First-principles data

- WMo₂ReS₈ in Pmm2, #25, neutral sulfur-on-molybdenum antisite (site 1 of 2), calculated in a cell of 24 atoms: rev-vdW-DF2 (remark: doubtful: the average over energy may be far from the value at the Fermi level itself, and can even change the other way) near-Fermi-level density of states (DOS, window half-width ≈ 0.4 eV) 0.143 states/eV per atom
- Si₈C₇Ge in Pm, #6: DFT-LDA near-Fermi-level density of states (DOS, window half-width ≈ 0.4 eV) 0.071 states/eV per atom
- Ga₈PN₅As₂ in Imm2, #44: DFT (PBEsol) near-Fermi-level density of states (DOS, window half-width ≈ 0.4 eV) 0.095 states/eV per atom, mixing enthalpy with respect to Amm2 Ga₄P₃As and Amm2 Ga₄N₃As 50.13 meV/atom
- Zr₈CN₇ in C2/m, #12, substitutional boron impurity at the nitrogen site (site 3 of 4), B doping level: 7.14%: optB88-vdW near-Fermi-level density of states (DOS, window half-width ≈ 0.4 eV) 0.307 states/eV per atom
- fcc Al: DFT-LDA near-Fermi-level density of states (DOS, window half-width ≈ 0.4 eV) 0.413 states/eV per atom
- TaWCo6 in P-6m2, under +0.75% of biaxial strain in the (0001) plane: DFT (PBE) near-Fermi-level density of states (DOS, window half-width ≈ 0.4 eV) 0.890 states/eV per atom
- Li₄Mg₈GaAg₃ in Pm3̄m, #221: DFT (PBE) near-Fermi-level density of states (DOS, window half-width ≈ 0.4 eV) 0.321 states/eV per atom, mixing enthalpy with respect to Fm3̄m LiMg₂Ag and Fm3̄m LiMg₂Ga -11.84 meV/atom
- P in Cmce, #64, neutral lattice vacancy, calculated in a cell of 24 atoms: DFT-LDA near-Fermi-level density of states (DOS, window half-width ≈ 0.4 eV) 0.158 states/eV per atom
- PbGe in F-43m, neutral Ge vacancy, 32-atom cell: DFT-LDA near-Fermi-level density of states (DOS, window half-width ≈ 0.4 eV) 0.300 states/eV per atom
- NiCuZn₂ in Pmmm, #47, substitutional cobalt impurity at the copper site, doped with 12.5% cobalt and biaxially strained by -2.4% in the (010) plane (tetragonal {001}): DFT (PBE) (remark: doubtful: the average over energy may be far from the value at the Fermi level itself, and can even change the other way) near-Fermi-level density of states (DOS, window half-width ≈ 0.4 eV) 0.416 states/eV per atom
- HfWN2 in P-6m2, C substituting for N, 1 in 18: DFT (PBE) near-Fermi-level density of states (DOS, window half-width ≈ 0.4 eV) 0.144 states/eV per atom
- TiBiRu₂O₆ in R3, #146: rev-vdW-DF2+U near-Fermi-level density of states (DOS, window half-width ≈ 0.4 eV) 0.526 states/eV per atom, spin polarization ratio near the Fermi energy -34.75 %, largest atomic spin magnetic moment 0.506 Bohr magnetons